Task: estimate the PBEsol on r2SCAN geometries result for the recoil ejection of SiCl from the surface of Si(100)-(2×1), with one Cl on each dimer atom (kick along the outward normal to the group SiCl as a whole, which has 3 Si-Si bonds to the surface and whose Si lies 1.94 Å below the highest atom, 1.18 nm² cell at 0 K) (remark: the same calculation in r2SCAN missed its lab check on differences between elements' cohesive energies).
Answer: rigid separation energy of neutral SiCl from the surface (no atoms relaxed) 6.16 eV

Q: What does ωB97M-V//ωB97X-D3(BJ) give for gaseous H5O3Si3 (SMILES O1[SiH]O[SiH2]O[SiH2]1) (remark: not checked against measurements)?
A: The EA (adiabatic) is 1.84 eV.

Task: estimate the r2SCAN on HSE06 geometries result for hydrogen at an interstitial site neighboring hafnium-site tin in m-HfO2 (charge 0, spin 1/2, about C1 symmetry, nucleus: O with 3 Hf at 2.12 to 2.22 Å and 1 Sn at 2.34 Å, 2.34 Å from the atom with the most spin) (remark: this charge is never the stable one).
Answer: ¹⁷O CQ -0.89 MHz and N↑ − N↓ in the atom's Voronoi cell 0.061 electrons

Task: estimate the optB88-vdW//rev-vdW-DF2 result for the reaction Ti(NH3)CpCl2* → Ti(NH2)CpCl2* + H* on N/Ti-terminated TiN(100) (remark: this method puts whole depositions too far uphill).
Answer: energy change of the surface reaction, each species adsorbed on its own -0.65 eV

Q: What does LAK on r2SCAN geometries give for an O atom (neighbours Ga at 1.89 Å (which has 4 O), Ga at 1.95 Å (3 O), In at 2.24 Å (6 O), In at 2.32 Å (6 O); 3.28 Å from the defect) at an O vacancy holding one H (charge 0; as H on metal; the missing O was bonded to 2 Ga and 1 Zn; nearest metals Ga at 1.7 Å, Zn at 1.9 Å, Ga at 1.9 Å, Ga at 2.9 Å and Zn at 3.5 Å) in amorphous In-Ga-Zn-O (In:Ga:Zn = 1:3:2) (remark: a learned potential made the glass; this form is never the stable one in HSE06)?
A: The s-orbital spin population in the atom's PAW sphere is 0.008 electrons and the p-electron spin moment of the atom within its PAW sphere is 0.061 electrons.

Q: What does HSE06 + one-dimensional multiphonon theory give for Sc on In's site in bixbyite In2O3 in Ia-3 (on the In site with 6 O neighbours at a mean 2.19 Å, net spin 1 μB at charge +1 and 0 μB at charge 0) (remark: other routes probably dominate; such values missed their lab check badly, and real capture can be far faster)?
A: The electron trapping cross-section at 300 K, direct multiphonon mechanism, trap charge +1 before capture is 1.3e-19 cm², the electron trapping cross-section at 150 K, direct multiphonon mechanism, trap charge +1 before capture is 1.1e-20 cm², the electron trapping cross-section at 450 K, direct multiphonon mechanism, trap charge +1 before capture is 7.3e-19 cm², the Cn (300 K, direct multiphonon capture, defect charge q = +1 before capture) is 3.3e-12 cm³/s and the local Arrhenius activation energy of the electron-capture cross-section σn at about 300 K, trap charge +1 before capture is 0.11 eV.

Task: estimate the harmonic transition-state theory on r2SCAN+rVV10//rev-vdW-DF2 result for the reaction Al(N(CH3)2)Cl2* → Al(N(CH3)2)Cl* + Cl* on Al-terminated Al3Ta(110) (remark: the same calculation in rev-vdW-DF2 missed its lab check on barriers).
Answer: log10 k_fwd (s⁻¹) at 200 °C 7.4, log10 k_fwd (s⁻¹) at 300 °C 8.4, log10 k_fwd (s⁻¹) at 400 °C 9.0, log10 of the reverse reaction rate per site in s⁻¹ at unit coverages and 300 °C 12.7 and log10 of the reactive sticking coefficient at 300 °C 0.0

Task: estimate the DFT-PBEsol result for w-GaN with 12.5% Ge and 4.17% compensating vacancies on the cation sublattice (stress-free, one Ga40Ge6N48 SQS, homogeneous ferroelectric reversal along the path through the layered-hexagonal nonpolar reference) (remark: the same calculation in r2SCAN+rVV10 missed its lab check; real films switch at far lower fields).
Answer: intrinsic coercive field for forward switching, from the steepest slope of the energy path 36.4 MV/cm and intrinsic coercive field for backward switching, from the steepest slope of the energy path 34.9 MV/cm

Task: estimate the ωB97M-V//ωB97X-D3(BJ) result for the Cl⁻ + MoO2Cl·py channel in gas-phase DEA to the pyridine adduct MoO2Cl2·py (py: pyridine) (remark: not checked against measurements).
Answer: thermodynamic threshold (T = 0 K) -0.42 eV

Q: What does r2SCAN+rVV10 give for a surface N atom (bonded to Si, and to Mo of the adsorbate; accepting an H bond from N; level with the adsorbate-free surface's top heavy atom) beside the adsorbed product of the step N-MoCl4* + N2H4 → N-MoCl3(NHNH2)* + HCl (earlier: MoCl5 binds at N-H and loses Cl as HCl) on β-Si3N4(0001) with 6.0 NH2 and 6.0 NH per nm² (coverage 0.67 per nm²) (remark: the product may have lower forms)?
A: The N–Si bond length is 1.73 angstrom, the N–Mo bond length to the adsorbate is 1.76 angstrom and the H-bond distance as acceptor, measured to the H on the donor N is 1.75 angstrom.

Task: estimate the scalar-relativistic PBE0 result for the Y–Pd pair (neutral atoms, isolated) (lowest-energy electronic solution found, vs. two non-interacting atoms) (remark: not checked against measurements).
Answer: V(r = 2.2 Å) -2.793 eV

Task: estimate the DFT-r2SCAN result for an O vacancy near the interface of amorphous Al2O3 on amorphous InGaZnO4 (6.6 Å into the amorphous InGaZnO4 from interface 2, total charge +2, reaction: H in the O vacancy + H on a nearby anion → the vacancy + H2) (remark: one path at one site in one model; the reactants have a lower arrangement; only H's modes are counted; not checked against measurements).
Answer: ΔE_ZPE‡ (forward, H) -0.152 eV, ZPE correction to the forward barrier (D) -0.107 eV, ΔE_ZPE,rev (H) -0.053 eV, ZPVE correction to the reverse reaction barrier with D -0.038 eV, ZPE correction to ΔE_rxn with ordinary hydrogen (protium) -0.098 eV and ZPE correction to the reaction energy (D) -0.070 eV

Q: What does LAK on r2SCAN geometries give for an O atom (bonded to 1 In and 3 Zn; 2.58 Å from the defect) at an O vacancy holding one H (charge +1; as H on metal; the missing O was bonded to 1 In and 3 Zn; nearest metals Zn at 1.9 Å, Zn at 1.9 Å, Zn at 1.9 Å, In at 2.4 Å and Zn at 3.4 Å) in amorphous In-Ga-Zn-O (In:Ga:Zn = 1:1:4) (remark: such values missed their lab check; a learned potential made the glass)?
A: The electric quadrupole coupling constant C_Q of the O-17 nucleus is 1.67 MHz.

Q: What does rev-vdW-DF2 give for CH3C adlayer on the Al/Co-terminated CoAl(110) surface (in-plane cell area 0.91 nm²) (remark: not checked against measurements; the program warned about an electronic state)?
A: The mean reaction energy per adsorbate for forming the adlayer from CH4(g) and H2(g), at 5.5 nm⁻² is 1.33 eV, the mean reaction energy per adsorbate for forming the adlayer from CH4(g) and H2(g), at 6.6 nm⁻² is 1.43 eV, the mean reaction energy per adsorbate for forming the adlayer from CH4(g) and H2(g), at 7.7 nm⁻² is 1.61 eV and the mean reaction energy per adsorbate for forming the adlayer from CH4(g) and H2(g), at 8.8 nm⁻² is 1.75 eV.

Task: estimate the r2SCAN+rVV10+SOC result for S at the W site of a free-standing 2H-phase Janus WSSe monolayer (remark: an unsure charge correction; such values missed their lab check).
Answer: (-1/-2) double acceptor level above the valence band 2.17 eV, (-1/-2) double acceptor level below the conduction band -0.59 eV and ε(-1/-2) vs. vacuum -3.26 eV

Q: What does HSE06-D3(BJ)//r2SCAN+rVV10 give for the reaction O-H* + HfCpCl3 → O-HfCl3* + CpH (HfCpCl3 = trichloro(cyclopentadienyl)hafnium) at a full inhibitor layer of bis(dimethylamino)dimethylsilane (bound by SiMe2(NMe2)2 + H* → SiC4H12N* + C2H7N; 2.1 per nm²) on amorphous SiO2 with 4.1 OH per 100 Å² of surface (A = 1.45 nm² per cell) (remark: not checked against measurements; an unconfirmed saddle; one patch of a glass that a learned potential made; the slab has a lower form)?
A: The transition-state level, with the zero of energy at the separated reactants is 1.38 eV, the energy barrier with respect to the adsorbed state is 2.24 eV and the shift of the transition-state energy by the inhibitor, inhibited less uninhibited surface, each at its best site is 1.36 eV.

Task: estimate the ωB97M-V/SMD//B3LYP-D4 result for the second intermediate in the cleavage of the Si–O bond of the SiO2 cluster model Si(OH)F2-OSiH3 by HF2⁻ in aqueous solution (2 further explicit waters, etchant at 1 mol/L, associative path; at this point: adduct).
Answer: Wiberg bond index of the Si–O bond to the leaving group 0.55, net atomic charge of the silicon centre from intrinsic atomic orbitals 1.98 e and leaving O atom charge (IAO) -1.02 e

Q: What does r2SCAN with semicore states give for a Zn atom (bonded to 4 O at 1.89 to 2.19 Å) in amorphous InGaZnO4 (cooled at 3 K/ps) (defect-free, quenched sample 3) (remark: such values missed their lab check; a learned potential made the glass)?
A: The ⁶⁷Zn quadrupole coupling constant (C_Q) is 29.1 MHz.

Q: What does HSE06 on r2SCAN geometries give for an In atom (bonded to 6 O; 3.13 Å from the defect) at an O vacancy holding two H (charge +2; as one H on metal and a hydroxyl; the missing O was bonded to 1 In and 3 Zn; nearest metals In at 2.0 Å, Zn at 2.1 Å, Zn at 2.3 Å, Zn at 2.8 Å and Zn at 3.1 Å) in amorphous In-Ga-Zn-O (In:Ga:Zn = 3:1:1) (remark: such values missed their lab check, which had only other elements; a learned potential made the glass)?
A: The C_Q (e²qQ/h) of ¹¹⁵In is 252 MHz.

Task: estimate the DFT (LDA) result for tetragonal P42/nmc ZrO2 with La substituting 12.5% of the cation sites and charge-compensating vacancies on 3.12% of the O sites (lattice-matched to the polar phase's (111) plane under +2% biaxial strain, own minimum-energy orientation, cation disorder from a single Zr28La4O62 SQS) (remark: the same calculation in r2SCAN+rVV10 missed its lab check; the tetragonal cell is distorted, and is tetragonal only on average).
Answer: ⟨ε^S⟩, static relative permittivity 45.7, zero-frequency out-of-plane permittivity, strain-clamped, with the fourfold axis roughly 55° from the film normal 27.8, lowest principal clamped static permittivity ε^S 26.2, intermediate principal component of the static permittivity tensor (clamped) 34.9 and highest principal component of the static clamped-strain permittivity 76.1

Task: estimate the PBE0-D3(BJ)//ωB97X-D3(BJ) result for the gas-phase dissociative electron attachment e⁻ + Ru(allyl)I(CO)3 → Ru(allyl)(CO)3⁻ + I (remark: not checked against measurements).
Answer: thermodynamic threshold (T = 0 K) 0.42 eV

Q: What does DFT (LDA) give for (In, F) co-substituted perovskite SrTiO3 (1 In on Ti sites and 1 F on O sites per 4 formula units) (zero-stress geometry in P1, lowest-energy atomic arrangement found, axes chosen so that apc ≤ bpc ≤ cpc) (remark: not checked against measurements; omits the quantum motion that keeps real SrTiO3 non-polar; includes local shifts around the defects)?
A: The avg. Ti polar shift ∥ a is 0.008 angstrom, the b component of the average Ti polar displacement is 0.009 angstrom and the average polar displacement of Ti along c is 0.053 angstrom.

Q: What does DFT-HSE06 give for an O vacancy near the interface of SiO2 on a Si0.5Ge0.5(001) layer strained to the Si lattice (0.7 Å inside amorphous SiO2 from interface 2, site coordinated by 2 Si, Fermi level at the valence band maximum of Si0.5Ge0.5, relative to O2 molecules) (remark: one site in one model; includes a wider rearrangement of the stack; the carrier is trapped on other atoms nearby; not checked against measurements)?
A: The defect formation energy E_f for q = -1 is 7.71 eV.

Task: estimate the PBE0-D3(BJ)//ωB97X-D3(BJ) result for the gas-phase dissociative electron attachment e⁻ + Al(tBu) → Al⁻ + tBu (remark: not checked against measurements).
Answer: thermodynamic threshold (T = 0 K) 1.79 eV